Task: estimate the LAK on r²SCAN geometries result for an O atom (bonded to 2 In and 1 Ga; 2.75 Å from the defect) at interstitial H (charge +1; as a hydroxyl; nearest metals Zn at 2.4 Å, In at 2.6 Å, In at 2.7 Å, Ga at 2.9 Å and In at 3.4 Å) in low-density amorphous InGaZnO4 (5.53 g/cm³) (remark: such values missed their lab check; a learned potential made the glass; includes a lasting rearrangement of the glass).
Answer: ¹⁷O quadrupole coupling constant (C_Q) 4.09 MHz